Computed values

r2SCAN+rVV10 with HSE06 band edges gives a Se-on-Te antisite in ordered GeTe0.875Se0.125 [R3m, rhombohedral] (3a position (0, 0, 0.27), optimal growth conditions for forming this defect) a formation energy at the VBM for charge state 0 of 0.14 eV.

r2SCAN with HSE06 band edges predicts that Cl substituting for O in niobium(IV) oxide [P21/c, monoclinic] (crystallographic site 4e at (0.4, 0.2, 0.61), synthesis conditions most favoring the defect) has a formation energy at the VBM for charge state +1 of 1.13 eV.

r2SCAN with HSE06 band edges gives Ba on Zr's site in BaZr4(PO4)6 [R-3] (site 6c at 0 0 0.15, in the growth that favours it most) (remark: further charges may be stable) a formation energy at the VBM for charge state -1 of 6.01 eV and a formation energy at the VBM for charge state -2 of 8.31 eV.

r2SCAN with HSE06 band edges gives Ge substituting for B in triclinic dimagnesium diborate (2i site at (0.16, 0.12, 0.83), under the growth conditions most favorable for the defect) (remark: further charges may be stable) a formation energy at the VBM for charge state +1 of -1.10 eV.

r2SCAN+rVV10 with HSE06 band edges gives Mn substituting for Al in wurtzite aluminium antimonide (defect formation energy minimized over growth conditions) (remark: further charges may be stable) a formation energy at the VBM for charge state 0 of 1.25 eV and a formation energy at the VBM for charge state -1 of 1.34 eV.

r2SCAN+rVV10 with HSE06 band edges predicts that Al on Te's site in BaAl2Te4 [P4/nbm] (in the growth that favours it most) (remark: further charges may be stable) has a formation energy at the VBM for charge state +3 of 0.71 eV and a formation energy at the VBM for charge state +2 of 1.33 eV.

r2SCAN with HSE06 band edges predicts that W substituting for Sb in K2AgSb3O9 [Pn-3, cubic] (defect formation energy minimized over growth conditions) (remark: further charges may be stable) has a formation energy at the VBM for charge state +1 of -0.68 eV and a formation energy at the VBM for charge state 0 of 1.64 eV.

r2SCAN with HSE06 band edges predicts that Y substituting for Ba in barium fluorotitanate [R-3m, rhombohedral] (defect formation energy minimized over growth conditions) (remark: further charges may be stable) has a formation energy at the VBM for charge state 0 of 0.71 eV.

r2SCAN with HSE06 band edges gives an O-on-N antisite in Hf2ON2 [P1, triclinic] (1a position (0.5, 0.26, 0.03), optimal growth conditions for forming this defect) (remark: further charges may be stable) a formation energy at the VBM for charge state +1 of -1.95 eV.

r2SCAN with HSE06 band edges predicts that Nb on W's site in WSb2O6 [P-1] (site 2i at 0.27 0.77 -0.0, in the growth that favours it most) (remark: further charges may be stable) has a formation energy at the VBM for charge state 0 of 1.44 eV and a formation energy at the VBM for charge state -1 of 1.97 eV.

r2SCAN with HSE06 band edges predicts that Sb on Ge's site in MgGeO3 [Pbca] (site 8c at 0.04 0.73 0.65, in the growth that favours it most) has a formation energy at the VBM for charge state +1 of -1.23 eV, a formation energy at the VBM for charge state 0 of 2.27 eV and a formation energy at the VBM for charge state -1 of 6.16 eV.

r2SCAN with HSE06 band edges predicts that a native O interstitial in strontium tellurate [Pbcn, orthorhombic] (defect formation energy minimized over growth conditions) (remark: further charges may be stable) has a formation energy at the VBM for charge state +1 of 0.76 eV.

r2SCAN with HSE06 band edges gives an Al-on-Sc antisite in Ba6Sc2Al4O15 [P2/c, monoclinic] (defect formation energy minimized over growth conditions) a formation energy at the VBM for charge state +1 of -0.17 eV and a formation energy at the VBM for charge state 0 of 0.95 eV.

r2SCAN with HSE06 band edges gives Nb substituting for Mo in scheelite-type strontium molybdate(VI) (defect formation energy minimized over growth conditions) (remark: further charges may be stable) a formation energy at the VBM for charge state 0 of 1.77 eV and a formation energy at the VBM for charge state -1 of 3.50 eV.

r2SCAN with HSE06 band edges predicts that a native W interstitial in Tb3WO6(BO3) [P63, hexagonal] (defect formation energy minimized over growth conditions) (remark: further charges may be stable) has a formation energy at the VBM for charge state +6 of -12.24 eV, a formation energy at the VBM for charge state +5 of -10.44 eV, a formation energy at the VBM for charge state +4 of -8.52 eV, a formation energy at the VBM for charge state +3 of -5.51 eV, a formation energy at the VBM for charge state +2 of -2.07 eV and a formation energy at the VBM for charge state +1 of 1.97 eV.

r2SCAN with HSE06 band edges gives F on O's site in KNaLaNbO5 [P4/nmm] (site 8j at 0.02 0.02 0.68, in the growth that favours it most) (remark: further charges may be stable) a formation energy at the VBM for charge state 0 of 0.81 eV.